Simulation summary

Compound	Case	Functional	Remark	Result
OH/H-terminated Si(100)-(2×1) (one of each per dimer, all OH on the same side of the dimer row)	N atom (in C8H25N4Zr; bonded to H, 2 C and Zr; donating an H bond to O) of reacted Zr(NMe2)4 (turned into C8H25N4Zr (with H from the slab, on O)), at a coverage of 0.85/nm²	r2SCAN+rVV10	other products may be lower	d(N–H) 1.02 angstrom; d(N–C) 1.47 angstrom; d(N–Zr) 2.46 angstrom; H···O hydrogen-bond length (as donor) 2.10 angstrom; height above the topmost non-hydrogen atom of the adsorbate-free surface 1.9 angstrom
β-Si3N4(0001) with 6.0 NH2 and 6.0 NH per nm²	surface N atom (bonded to 2 H and Si, and to Al of the adsorbate; donating an H bond to N; level with the adsorbate-free surface's top heavy atom; one of 2 alike) beside the adsorbed product of the step N-H* + AlMe2(OiPr) → N-AlMe(OiPr)* + CH4, coverage 0.67 per nm²	r2SCAN+rVV10	the product may have lower forms	d(N–H) 1.02 angstrom; d(N–Si) 1.78 angstrom; surface–adsorbate N–Al bond length 2.26 angstrom; H···N hydrogen-bond length (as donor) 2.25 angstrom
clean Ru(0001)	N atom (in NH2; bonded to 2 H, and to 2 Ru of the surface) of the adsorbed product of the step NH3 → NH2* + H* (NH3 dissociates at a bond to H), at a coverage of 0.99/nm²	r2SCAN+rVV10	the product may have lower forms	d(N–H) 1.02 angstrom; shortest N–Ru_surf bond distance 2.09 angstrom; maximum bond length r_max(N–Ru_surf) 2.11 angstrom; height above the topmost non-hydrogen atom of the adsorbate-free surface 1.7 angstrom
alpha-quartz SiO2(0001) bearing 9.7 geminal silanol groups per square nanometer	N atom (in C11H25HfN3; bonded to H, 2 C and Hf; donating an H bond to O; N-C 1.47 to 1.48 Å, N-Hf 2.31 Å) of reacted HfCp(NMe2)3 (turned into C11H25HfN3 (with H2 from the slab, on O)), at a coverage of 0.70/nm²	r2SCAN+rVV10	other products may be lower	d(N–H) 1.05 angstrom; H···O hydrogen-bond length (as donor) 1.73 angstrom; height above the topmost non-hydrogen atom of the adsorbate-free surface 2.0 angstrom